Computed values

TiRb$_2$Br$_5$ (Pmmm, #47) by r2SCAN+U+rVV10 -> energy separation to the next valence band of the same spin 0.45 eV
LiBiHgF6 (P-31c) by r²SCAN -> calculated band gap 3.24 eV
Sn$_3$Pt$_2$PdY$_2$La (Amm2, #38) by r²SCAN -> unscreened intraband plasma energy 2.87 eV, minimum Drude plasma frequency over polarization directions 2.32 eV, energy of the lowest plasmon mode 13.88 eV, −Re(ε)/Im(ε) at a wavelength of 633 nm 0.03, solar absorptivity of the opaque material 47 %, T$_{vis}$ of a 10 nm film 27 %
SmPS$_4$ (I4$_1$/acd, #142) by r²SCAN -> electric field gradient V$_{zz}$ at P 0.35 ×10²¹ V/m², P quadrupolar asymmetry parameter η$_Q$ 0.96
Sn$_2$Ag$_2$Ba (I4/mmm, #139), Sn-119 Moessbauer spectrometry by r²SCAN -> tin isomer shift referenced to SnO$_2$ or CaSnO$_3$ 2.29 mm/s, quadrupole splitting ΔE$_Q$ of Sn 1.30 mm/s, electric field gradient V$_{zz}$ at Sn -15.7 ×10²¹ V/m², Sn quadrupolar asymmetry parameter η$_Q$ 0.00
CoIrPd (I4mm) by r²SCAN -> bandgap calculated with spin–orbit coupling (SOC) 0.00 eV
LaCuAl (P21/c) by r²SCAN -> ε″ (interband, 0.5 eV) 82, ε″ (interband, 0.75 eV) 47, ε″ (interband, 1 eV) 35, ε″ (interband, 1.25 eV) 27, ε″ (interband, 1.5 eV) 24, ε″ (interband, 2 eV) 18
EuTcP$_2$O$_8$ (C2/m, #12) by r²SCAN -> ⟨q$_{Bader}$⟩(Eu) 1.93 e, ⟨q$_{Bader}$⟩(Tc) 2.15 e, ⟨q$_{Bader}$⟩(P) 3.88 e, ⟨q$_{Bader}$⟩(O) -1.48 e
USr$_6$O$_8$ (Fm$\bar{3}$m, #225) by r2SCAN+U -> ⟨q$_{Bader}$⟩(Sr) 1.56 e, ⟨q$_{Bader}$⟩(U) 2.42 e, ⟨q$_{Bader}$⟩(O) -1.47 e
Ca$_5$Sb$_2$As$_2$ (Cmce, #64) by r2SCAN+rVV10 -> electron effective mass 0.65 m0
Zn$_4$Pt$_2$Mg$_3$ (P$\bar{3}$m1, #164) by r²SCAN -> Pt 5d partial density of states at the Fermi level per eV per Pt atom 0.16, Zn 3d partial density of states at the Fermi level per eV per Zn atom 0.005
AlPd$_2$La$_2$ (Immm, #71) by r²SCAN -> elastic constant C$_{44}$ 18.6 GPa, elastic constant C$_{55}$ 25.1 GPa, elastic constant C$_{66}$ 28.3 GPa